| Compound | Space group | System | Theory | Remark | Result |
|---|---|---|---|---|---|
| MgSc2MnO6 | R-3 | Ca at the Mg position, on 1 of 4 sublattice sites | PBEsol+U | - | net spin moment of the cell 12 μB; largest spin moment on one atom 3.081 μB |
| Ni4Cu3Zn (100) surface | I4/mmm | 9.9 Å thick layer | HSE06 hybrid DFT | doubtful | density of states within about 0.2 eV of the Fermi level 0.309 states/eV per atom |
| Ba2Ca2Cd2AsPBi2 | Cm | - | GLLB-SC | - | theoretical band gap 0.81 eV |
| Mn4CrO8 | C2/m | - | r2SCAN+rVV10 | not the ground state | density of states within about 0.4 eV of the Fermi level 0.207 states/eV per atom; spin polarisation near the Fermi level 6.55 %; largest spin moment on one atom 4.191 μB |
| Na2TaBiO6 | R3 | Hg at the Na position (site 2 of 2), on 1 of 8 sublattice sites | DFT (PBEsol) | - | theoretical widest gap near the Fermi level 1.006 eV; theoretical gap between filled and empty levels 0.000 eV |
| Pt2Se3Te | Pm | free-standing 2D crystal, thickness 1 layer | DFT-LDA | doubtful | electron affinity 4.35 eV |
| BaH2TeO2F4 | Pmn21 | - | DFT (PBEsol) | doubtful | hole mass (harmonic mean over directions) 5.411 m_e |
| Al2Ge2O7 | C2/c | - | PBEsol0 | - | theoretical band gap 6.24 eV |
| CsRu2AsP | Cmcm | - | optB88-vdW | - | density of states within about 0.4 eV of the Fermi level 0.528 states/eV per atom |
| SnGeSi (010) surface | Imma | H-passivated thin film, t = 4.2 Å | DFT (PBEsol) | - | electron affinity 3.58 eV |
| Ru6Ta3Mo3Ni4 | Fmm2 | - | HSE06 hybrid DFT | - | density of states within about 0.4 eV of the Fermi level 0.643 states/eV per atom |
| Ta2Al3 | - | (100)-cut slab, t ≈ 9 Å, outermost Al atoms replaced with Ru | SOGGA | - | density of states within about 0.2 eV of the Fermi level 0.673 states/eV per atom |